First-principles data

At the r²SCAN+rVV10 level, a shorted capacitor of polar (Pca21) Hf0.5Zr0.5O2 (111) between Ru(0001) electrodes (6 cation planes thick, ordered alloy, hcp Ru strained to fit the film, abrupt single-domain model, polarization counted from cubic fluorite, polarized from bottom to top, with one added O atom just under cation plane 6 from the bottom (by its place in the cubic fluorite), one per 45 Å², neutral cell, planes counted from the interface that the polarization points away from) (remark: not checked against measurements; the added atom left the layer that it was put in) shows a band shift ΔE in cation layer 1 (defective minus pristine, Fermi levels aligned) of 0.04 eV, a band shift ΔE in cation layer 2 (defective minus pristine, Fermi levels aligned) of 0.10 eV, a band shift ΔE in cation layer 3 (defective minus pristine, Fermi levels aligned) of 0.16 eV, a band shift ΔE in cation layer 4 (defective minus pristine, Fermi levels aligned) of 0.20 eV, a band shift ΔE in cation layer 5 (defective minus pristine, Fermi levels aligned) of 0.19 eV and a band shift ΔE in cation layer 6 (defective minus pristine, Fermi levels aligned) of 0.07 eV. According to r²SCAN+rVV10, an orthorhombic (Pca2_1) Hf0.5Zr0.5O2(001) ferroelectric capacitor with Ti-terminated TiN(111) electrodes at zero bias (8 cation planes thick, ordered alloy, rock-salt TiN strained to fit the film, abrupt single-domain model, polarization counted from cubic fluorite, polarized from bottom to top, with one O vacancy between cation planes 2 and 3 from the bottom, on a site that is threefold in the bulk, one per 79 Å², neutral cell, planes counted from the interface that the polarization points away from) (remark: not checked against measurements; the film became distorted at an interface) has a band shift ΔE in cation layer 1 (defective minus pristine, Fermi levels aligned) of 0.00 eV, a band shift ΔE in cation layer 2 (defective minus pristine, Fermi levels aligned) of 0.03 eV, a band shift ΔE in cation layer 3 (defective minus pristine, Fermi levels aligned) of 0.09 eV, a band shift ΔE in cation layer 4 (defective minus pristine, Fermi levels aligned) of 0.06 eV, a band shift ΔE in cation layer 5 (defective minus pristine, Fermi levels aligned) of 0.03 eV and a band shift ΔE in cation layer 6 (defective minus pristine, Fermi levels aligned) of 0.01 eV. At the r²SCAN+rVV10 level, a shorted metal-ferroelectric-metal structure of Pca2_1 ZrO2(001) with Mo(110) as top and bottom electrodes (8 cation planes thick, bcc Mo strained to fit the film, abrupt single-domain model, polarization counted from cubic fluorite, polarized from bottom to top, with one O moved from the film's outermost layer into the electrode at the bottom interface, one per 80 Å², neutral cell, planes counted from the interface that the polarization points away from) (remark: not checked against measurements) shows a band shift ΔE in cation layer 1 (defective minus pristine, Fermi levels aligned) of 0.07 eV, a band shift ΔE in cation layer 2 (defective minus pristine, Fermi levels aligned) of 0.02 eV, a band shift ΔE in cation layer 3 (defective minus pristine, Fermi levels aligned) of 0.02 eV, a band shift ΔE in cation layer 4 (defective minus pristine, Fermi levels aligned) of 0.02 eV, a band shift ΔE in cation layer 5 (defective minus pristine, Fermi levels aligned) of 0.01 eV and a band shift ΔE in cation layer 6 (defective minus pristine, Fermi levels aligned) of 0.00 eV. According to r²SCAN+rVV10, a wurtzite AlN(0001) thin film sandwiched between WSi2(110) electrodes under short-circuit conditions (8 cation planes thick, tetragonal WSi2 strained to fit the film, abrupt single-domain model, polarized from bottom to top, with one N vacancy in the outermost layer at the top interface, one per 75 Å², neutral cell, planes counted from the interface that the polarization points away from) (remark: not checked against measurements; an electrode reconstructed) has a band shift ΔE in cation layer 1 (defective minus pristine, Fermi levels aligned) of 0.02 eV, a band shift ΔE in cation layer 2 (defective minus pristine, Fermi levels aligned) of 0.01 eV, a band shift ΔE in cation layer 3 (defective minus pristine, Fermi levels aligned) of 0.00 eV, a band shift ΔE in cation layer 4 (defective minus pristine, Fermi levels aligned) of -0.02 eV, a band shift ΔE in cation layer 5 (defective minus pristine, Fermi levels aligned) of -0.03 eV and a band shift ΔE in cation layer 6 (defective minus pristine, Fermi levels aligned) of -0.05 eV. According to r²SCAN+rVV10, a shorted capacitor of polar (Pca21) Hf0.5Zr0.5O2 (111) between Ir(111) electrodes (6 cation planes thick, ordered alloy, fcc Ir strained to fit the film, abrupt single-domain model, polarization counted from cubic fluorite, polarized from bottom to top, with one O vacancy just under cation plane 6 from the bottom (by its place in the cubic fluorite), on a site that is fourfold in the bulk, one per 45 Å², neutral cell, planes counted from the interface that the polarization points away from) (remark: not checked against measurements) has a band shift ΔE in cation layer 1 (defective minus pristine, Fermi levels aligned) of -0.11 eV, a band shift ΔE in cation layer 2 (defective minus pristine, Fermi levels aligned) of -0.26 eV, a band shift ΔE in cation layer 3 (defective minus pristine, Fermi levels aligned) of -0.44 eV, a band shift ΔE in cation layer 4 (defective minus pristine, Fermi levels aligned) of -0.61 eV, a band shift ΔE in cation layer 5 (defective minus pristine, Fermi levels aligned) of -0.68 eV and a band shift ΔE in cation layer 6 (defective minus pristine, Fermi levels aligned) of -0.26 eV.